Computed values

Within r²SCAN+rVV10, O-deficient, N-doped tetragonal ZrO₂ (P42/nmc) with 3.12% N on anion sites and 1.56% compensating vacancies on O sites (epitaxially constrained to the polar phase's +2% biaxially strained (111) plane, in its own most stable orientation, Zr₃₂O₆₁N₂ cell) (remark: this method missed its lab check; the tetragonal cell is distorted, and is tetragonal only on average) is found to have an energy relative to the polar Pca21 film of 3.0 meV per formula unit.
Within r²SCAN+rVV10, Hf₀.₅Zr₀.₅O₂ with the monoclinic P21/c structure and 12.5% cationic substitution by Ti (Hf₁₄Zr₁₄Ti₄O₆₄ SQS supercell, one configuration, matched to the polar phase's (001) plane at -2% biaxial strain, own lowest-energy orientation) (remark: not checked against measurements) is found to have an energy relative to the polar Pca21 film of -38.6 meV per formula unit.
antipolar o-ZrO₂ (Pbca) with Ce substituted at 12.5% of the cation sites (Zr₂₈Ce₄O₆₄ SQS supercell, one configuration, matched to the polar phase's (001) plane at 0% biaxial strain, own lowest-energy orientation) was studied in r²SCAN+rVV10 (remark: not checked against measurements), where its energy relative to the polar Pca21 film equals -3.7 meV per formula unit.
Within r²SCAN+rVV10, polar Pca2₁ ZrO₂ containing In on 6.25% of cation sites together with compensating O-site vacancies on 1.56% of O sites (Zr₃₀In₂O₆₃ SQS supercell, one configuration, matched to the polar phase's (001) plane at +2% biaxial strain, own lowest-energy orientation) (remark: not checked against measurements) is found to have an energy relative to the polar Pca21 film of -13.0 meV per formula unit.
Within HSE06 on r²SCAN+rVV10 geometries, tetragonal (P42/nmc) ZrO2 with La on 6.25% of the cation sites and compensating vacancies on 1.56% of the O sites (clamped to the polar phase's (001) plane at -3% biaxial strain, in its own lowest orientation, one quasi-random Zr30La2O63 cell) (remark: the same calculation in r2SCAN+rVV10 missed its lab check) is found to have an energy relative to the polar Pca21 film of -24.9 meV per formula unit.
antipolar o-HfO₂ (Pbca) with Ti substituted at 12.5% of the cation sites (Hf₂₈Ti₄O₆₄ SQS supercell, one configuration, matched to the polar phase's (111) plane at 0% biaxial strain, own lowest-energy orientation) was studied in LDA (remark: not checked against measurements), where its energy relative to the polar Pca21 film equals -15.1 meV per formula unit.
the P21/c monoclinic phase of ZrO₂ with Er dopants at 6.25% of cation sites and charge-neutralizing O vacancies at 1.56% of sites (Zr₃₀Er₂O₆₃ SQS supercell, one configuration, matched to the polar phase's (001) plane at +2% biaxial strain, own lowest-energy orientation) was studied in PBEsol (remark: not checked against measurements), where its energy relative to the polar Pca21 film equals -75.3 meV per formula unit.
tetragonal (P42/nmc) ZrO2 (clamped to the polar phase's (101) plane at +2% biaxial strain, in its own lowest orientation) was studied in HSE06 on r²SCAN+rVV10 geometries (remark: the same calculation in r2SCAN+rVV10 missed its lab check), where its energy relative to the polar Pca21 film equals 20.5 meV per formula unit.
Sc-doped antipolar orthorhombic Pbca HfO₂ with 6.25% Sc on the cation sites and 1.56% charge-compensating O vacancies on the O sites (Hf₃₀Sc₂O₆₃ SQS supercell, one configuration, matched to the polar phase's (001) plane at -2% biaxial strain, own lowest-energy orientation) was studied in r2SCAN (remark: not checked against measurements), where its energy relative to the polar Pca21 film equals -43.4 meV per formula unit.
Within LDA, Hf₀.₅Zr₀.₅O₂ with the monoclinic P21/c structure, N incorporated on 3.12% of anion sites, O-site vacancies (1.56%) providing charge compensation (Hf₁₆Zr₁₆O₆₁N₂ SQS supercell, one configuration, matched to the polar phase's (111) plane at -2% biaxial strain, own lowest-energy orientation) (remark: not checked against measurements; the monoclinic phase is strongly distorted) is found to have an energy relative to the polar Pca21 film of 13.2 meV per formula unit.
Within PBEsol, polar Pca2₁ Hf₀.₅Zr₀.₅O₂ containing Be on 3.12% of cation sites together with compensating O-site vacancies on 1.56% of O sites (Zr₁₆Hf₁₅BeO₆₃ SQS supercell, one configuration, matched to the polar phase's (111) plane at -2% biaxial strain, own lowest-energy orientation) (remark: not checked against measurements) is found to have an energy relative to the polar Pca21 film of 0.0 meV per formula unit.
Within r²SCAN+rVV10, the P21/c monoclinic phase of Hf₀.₅Zr₀.₅O₂ with Ba dopants at 6.25% of cation sites and charge-neutralizing O vacancies at 3.12% of sites (Hf₁₅Zr₁₅Ba₂O₆₂ SQS supercell, one configuration, matched to the polar phase's (001) plane at -2% biaxial strain, own lowest-energy orientation) (remark: not checked against measurements) is found to have an energy relative to the polar Pca21 film of -7.7 meV per formula unit.